Computed values

ZrTi₃C₂ in P-3m1, neutral Ti vacancy defect, 36-atom cell, from the pure elements
functional: SevenNet-l3i5 (machine-learned potential)
formation energy: 3.61 eV

AgAlO₂ in Pna2₁, In-on-Al substitution, 1 in 8
functional: LDA
remark: doubtful: it includes the strain energy of another functional's geometry
substitution energy: 4.77 eV

Zr3TaC2N2 in R-3m, (11-20) surface, 8.0 Å film
functional: GGA-PBEsol
density of states within about 0.2 eV of the Fermi level: 0.376 states/eV per atom

Sc₇CoCl₁₂ in R-3, neutral antisite Co on the Cl sublattice (site 1 of 2), 40-atom cell
functional: HSE
theoretical widest gap near the Fermi level: 0.446 eV
theoretical gap between filled and empty levels: 0.446 eV
net spin moment of the cell: 0.000 μB
largest spin moment on one atom: 1.277 μB

Sr2AgCu3P4 in P-4m2, neutral Cu-on-P antisite (site 1 of 3), 30-atom cell, from the pure elements
functional: vdW-DF2
remark: doubtful: it includes the strain energy of another functional's geometry
formation energy: -0.29 eV

MgYCuP₂ in P3m1, (11-20) facet, 8.0 Å film
functional: r²SCAN
theoretical band gap: 0.91 eV

Rb2AuCuTe2 in C2/m
functional: LDA
mean electron effective mass: 0.37 m_e

K₂P₃ in Fddd, neutral P vacancy defect (site 1 of 2), 40-atom cell, K-rich
functional: r2SCAN+D4
formation energy: 0.49 eV